DFT results

| Compound | Symmetry | System | Method | Work function φ [eV] |
|---|---|---|---|---|
| MnPtZn2(111) | Fm-3m, no. 225 | - | r²SCAN | 3.86 |
| GdSiBr(0001) | P-3m1, no. 164 | - | r²SCAN+rVV10 | 4.39 |
| Au2Al(210) | Pnma, no. 62 | - | r²SCAN | 4.80 |
| KB6 | Pm-3m | (100) surface | r²SCAN | 1.75 |
| Ag4TeSe5(231) | I4/m, no. 87 | - | r²SCAN | 5.19 |
| Ca7Au3(001) | Pbca, no. 61 | - | r²SCAN | 2.83 |
| Hf5CSb3(11-22) | P6_3/mcm, no. 193 | - | r²SCAN | 3.86 |
| YZrRu2(210) | P4/mmm, no. 123 | - | r²SCAN+rVV10 | 3.60 |
| CoIr3(111) | I4/mmm, no. 139 | - | r²SCAN | 5.00 |
| BaPd3Cu2(21-30) | P6/mmm, no. 191 | - | GGA-PBEsol | 3.56 |
| NbIr2(116) | I4_1/amd, no. 141 | - | r²SCAN | 5.00 |
| D022-TiGa3(110) | - | - | r²SCAN | 4.23 |